Calculated properties

When the reaction Ru(C2H5)Cp(CO)2* + O* → Ru(C2H5)Cp(CO)* + CO2* on Ru(10-11) is calculated with optB88-vdW//rev-vdW-DF2 (remark: this method puts whole depositions too far uphill; a bond is so stretched that an adsorbate may be little more than its pieces), the reaction energy (each species adsorbed separately) is 0.06 eV. We ran HISS on H at an interstitial site in amorphous In-Si oxide (In:Si = 14:1 at. ratio) (Δμ = 0 relative to ½H2, EF = CBM, sample 5 with 152 atoms) (remark: a learned potential made the glass; not checked against measurements; includes a lasting rearrangement of the glass) and found that its formation energy at the most stable site (charge -1, as a hydroxyl beside two trapped electrons) is 0.16 eV. We ran PBEsol on rescaled r2SCAN geometries on a free-standing [10-10] nanowire (d = 0.82 nm) of Ta2N in P-3m1 (21-atom Ta14N7 repeat unit) and found that its density of states at the Fermi level is 0.818 states/(eV atom). When Nb in place of one Si atom 2.7 Å below the Si-terminated IrSi(011) surface (axes b < a < c) is calculated with RPBE on rescaled rev-vdW-DF2 geometries (remark: the same calculation in rev-vdW-DF2 missed its lab check on pure metals; a whole plane shifted sideways, so it may depend on the slab's size), the substitution energy (Nb taken from solid Nb, Si returned to solid Si) is 0.72 eV. We ran r2SCAN on HSE06 geometries on Cd on Ga's site next to interstitial Ga in wurtzite GaN in P63mc (charge +1, spin 1/2, about Cs symmetry, nucleus: Cd with 3 N at 2.05 to 2.21 Å and 1 Ga at 2.43 Å, part of the defect, 2.43 Å from the atom with the most spin) (remark: this charge is never the stable one) and found that its net spin on the atom (in its Voronoi cell) is 0.018 electrons. We ran binary-encounter-Bethe (BEB) theory on Hartree-Fock orbitals with an ωB97M-V threshold on gaseous In(NMe2) (name: (dimethylamido)indium) (remark: this method missed its lab check) and found that its peak total electron-impact ionization cross section is 12.9 Å². We ran DFT-LDA on Hf0.5Zr0.5O2 in the polar orthorhombic phase (space group Pca2_1, No. 29) with uncompensated V_O on 1.56% of O sites ((111) layer under equibiaxial strain of -2%, one Hf16Zr16O63 special quasi-random cell, domain-wall-free polarization reversal through the tetragonal phase) (remark: not checked against measurements) and found that its switching barrier is 51.6 meV per formula unit, its energy of the reversed state relative to the start, with the dopants left in place is 2.2 meV per formula unit and its spontaneous polarization (half the charge switched along c) is 61.7 μC/cm². When the •Si≡O3 defect near the interface of SiO2 on Si-strained Si0.5Ge0.5(001) (3.6 Å into the amorphous SiO2 from interface 2, total charge 0, reaction: Si-H → bare Si + H on a nearby anion) is calculated with HISS (remark: one path at one site in one model; the same calculation in HSE06 missed its lab check), the forward barrier is 4.07 eV, the reverse barrier is 1.38 eV and the reaction energy (final less initial state) is 2.69 eV. We ran RPBE on r2SCAN geometries on magnesium diffusion via vacancies in ZrSi2 in Cmcm (on Si's site, paired with a Si vacancy, axes c < a < b, rich limits from the pure elements or spontaneous vacancy formation, competing phases ignored) (remark: the same calculation in r2SCAN missed its lab check; diffusion in real samples may be far faster) and found that its activation energy of diffusion with equilibrium vacancies (Zr-rich) is 1.16 eV and its activation energy of diffusion with equilibrium vacancies (Si-rich) is 1.99 eV. When an O atom (bonded to 3 In; 2.69 Å from the defect) at an O vacancy holding one H (charge +1; as H on metal; the missing O was bonded to 4 In; nearest metals In at 2.2 Å, In at 2.3 Å, In at 2.3 Å, In at 2.6 Å and In at 3.9 Å) in non-crystalline In2O3 is calculated with r2SCAN meta-GGA (remark: such values missed their lab check; a learned potential made the glass), the quadrupole coupling C_Q of ¹⁷O is -2.55 MHz and the field-gradient asymmetry η is 0.56. When Pca2₁ HfO2 with 12.5% Gd on cation sites, compensated by vacancies on 3.12% of O sites ((111) film, biaxial strain ε = -2%, one Hf28Gd4O62 quasirandom cell, lowest-lying unconstrained +P to −P path found, 32 f.u.) is calculated with HSE06 on r2SCAN+rVV10 geometries (remark: not checked against measurements), the switching barrier is 51.3 meV per formula unit. We ran HSE06 hybrid DFT on an N vacancy near the interface of SiO2 on the polar faces of Al0.25Ga0.75N (5.8 Å into the Al0.25Ga0.75N from interface 2, the N face, (000-1), of Al0.25Ga0.75N against SiO2, at a site bonded to 2 Al + 2 Ga) (remark: one site in one model; shallow levels aren't counted; includes a wider rearrangement of the stack) and found that its stable charge with the Fermi level at the VBM of Al0.25Ga0.75N is 3 e and its stable charge with the Fermi level at the CBM of Al0.25Ga0.75N is -1 e.